MgAl2Si6O16 in P1 by r2SCAN -> static permittivity 4.5
Sr2Zn2O2TeSe in P3m1, no. 156 by r2SCAN -> static permittivity 10.8
Cu3TeS3Cl in R3m by r2SCAN -> static permittivity 11.5
Li2SnSe3 in Cc, no. 9 by r2SCAN and r2SCAN+rVV10 -> static permittivity 8.0
Cu2InO4 in I41/a, no. 88 by r2SCAN and PBEsol+U -> static permittivity 17.4
MgCd2Se2S in Cmc21 by r2SCAN and r2SCAN+rVV10 -> static permittivity 8.3
Ba2RuO5 in I4mm, no. 107 by r2SCAN -> static permittivity 11.1
MgNiFe4O8 in C2/m by r2SCAN+U and HSE06 -> static permittivity 13.3
In2(BF4)F in Cm, no. 8 by r2SCAN and r2SCAN+rVV10 -> static permittivity 16.5
TiS2 in P63mc, no. 186 by r2SCAN and r2SCAN+rVV10 -> static permittivity 110.0; vs experiment: TiS2 (P-3m1): static permittivity = 80.1 (in the basal plane, lattice plus electronic part, without free carriers, infrared reflectivity)
La2ZnNiO6 in R-3, no. 148 by r2SCAN+U -> static permittivity 26.1
orthorhombic GdMn2O5 by r2SCAN+U and HSE06 -> static permittivity 13.8